{"formula": "cubic Li2AgPb", "sg": "F-43m", "case": "crystal structure from r2SCAN", "xc": "PBEsol + Boltzmann transport with a constant mean free path", "remark": "the same calculation in r2SCAN missed its lab check", "ordinary weak-field Hall coefficient at 295 K (negative if electron-like) [×10⁻¹⁰ m³/C]": 2.34}